Calculated properties

* Al(C2H5)3 adsorbate on the Al-terminated θ-CuAl2(001) surface carrying 1.1 hfac nm⁻², 1.83 nm² cell, hfac: hexafluoroacetylacetonate: r2SCAN+rVV10//rev-vdW-DF2 (remark: the same calculation in rev-vdW-DF2 missed its lab check on clean surfaces; the surface itself rearranges) adsorption energy (negative if bound) -1.42 eV
* N2 adsorbed on Ru(0001) precovered with 2.9 CH2CHCH2 per nm², 1.02 nm² cell: r2SCAN+rVV10//rev-vdW-DF2 (remark: the same calculation in rev-vdW-DF2 missed its lab check on clean surfaces) adsorption energy (negative if bound) -0.88 eV, change in adsorption energy from the clean surface (positive if weaker) -0.04 eV